First-principles data

compound  system  functional  remark  result
amorphous oxide of In and Zn in the atomic ratio 2:1  In atom (neighbours O at 2.08, 2.12, 2.15 and 2.15 Å; H at 1.85 Å; nearest metal Zn at 3.13 Å; 1.85 Å from the defect) at an O vacancy holding two H (charge 0; as two H on metals; the missing O was bonded to 2 In and 2 Zn; nearest metals Zn at 2.1 Å, In at 2.3 Å, In at 2.5 Å, In at 3.0 Å and Zn at 3.3 Å)  r2SCAN ΔSCF  not checked against measurements; a learned potential made the glass; includes a lasting rearrangement of the glass  core-level In 3d binding-energy shift (relative to its element's mean in the defect-free film) 0.01 eV
gas-phase oxidative addition Ru(chd)(CO)2 + HF → RuH(chd)F(CO)2  chd: 1,3-cyclohexadiene  r2SCAN-D4//ωB97X-D3(BJ)  the same calculation in ωB97M-V missed its lab check on transition metals' reaction enthalpies  reaction enthalpy at 298 K -44.6 kJ/mol
single Ti atom adsorbed at a close-packed step of W(110)  -  DFT (PBEsol)  -  energy at the step's foot relative to the terrace -0.755 eV
amorphous In-Ga-Zn-O (In:Ga:Zn = 1:3:2)  Ga atom (bonded to 4 O; 2.89 Å from the defect) at an O vacancy (charge 0; the missing O was bonded to 2 In and 1 Ga; nearest metals In at 1.3 Å, In at 1.8 Å, Ga at 2.9 Å, Zn at 3.3 Å and Zn at 3.5 Å)  r2SCAN meta-GGA  not checked against measurements; a learned potential made the glass; with the core hole its sign may differ  initial-state Ga 1s binding-energy shift (relative to its element's mean in the defect-free film) 0.09 eV; initial-state Ga 1s binding-energy shift (relative to the same atom without the defect) 0.45 eV
corundum-type gallium(III) oxide  Hf_Ga defect, charge state +1  PBEsol (partly with r2SCAN force constants) + T-matrix  not checked against measurements; the defect's scattering is probably a little low; a charged defect's resonance can depend on the cell's size  lowest resonant phonon-scattering frequency (sharp or broad, from the scattering phase shifts) 3.0 THz
surface reaction Si3H8* + F* ⟶ SiH3SiH2SiH2* + HF* over Si-terminated Mo3Si(110) with 14.8 nm⁻² of preadsorbed F  surface cell area 1.35 nm²  rev-vdW-DF2  the layer has a lower arrangement that the search missed; the barrier may be too high, as the path starts above the reactants' lowest state; the surface itself rearranges; the layer rearranges into a higher form than its reference, and a lower one may exist; may include a further rebuilding of the surface  Si-H distance in the transition state (breaking bond) 2.04 Å; H-F distance in the transition state (forming bond) 1.24 Å; magnitude of the transition state's imaginary frequency (rigid slab) 1104 cm-1; net Bader charge on the adsorbate in the transition state -0.38 e; zero-point correction to the forward barrier -0.05 eV
fluorinated wurtzite ZnO(10-10) with 11.9 F per nm²  Cl atom (in Cl3Zr; bonded to Zr, and to 2 Zn of the surface) of reacted ZrCl4 (split into Cl3F2Zr (with F2 from the slab, on O and Zn) and Cl (on Zn)), adsorbate coverage of 0.75 per nm²  r2SCAN ΔSCF on r2SCAN+rVV10 geometries  its lab check passed, but had no case like this; the surface is metastable, as it has a lower form; other products may be lower  core-level Cl 2p3/2 binding energy (from the vacuum level of the adsorbate-free surface, calibrated to one measured line) 205.86 eV
α-cristobalite SiO2(101) with 4.9 single silanols per nm²  N atom (in C2H7Cl2HfN2; bonded to N, 2 C and Hf) of the adsorbed product of the step O-HfCl3* + Me2NNH2 → O-HfCl2(NHNMe2)* + HCl (earlier: HfCl4 binds at O-H and loses Cl as HCl), coverage 0.61 per nm²  r2SCAN+rVV10  the product may have lower forms  bond length N-N 1.42 Å; bond length N-C 1.47 Å; bond length N-Hf 2.29 Å; height above the adsorbate-free surface's top heavy atom 2.2 Å